{"formula": "SrZnOTe", "sg": "P6₃mc", "case": "under biaxial strain of +1.5% in the (10-10) plane, other dimensions fixed", "xc": "r2SCAN+D3(BJ)-ATM", "direction-averaged optical dielectric constant": 5.412, "direction-averaged n(0)": 2.326}
{"formula": "ThTeF2", "sg": "Pmmn", "case": "-0.8% uniaxial strain along [001]", "xc": "HSE06", "unit-cell parameter a [Å]": 4.199, "b [Å]": 5.808, "lattice constant c [Å]": 6.331, "density ρ [g/cm³]": 8.553, "mean nearest-neighbour (NN) spacing [Å]": 2.649, "shortest Te–X distance (X in the first shell) [Å]": 3.219}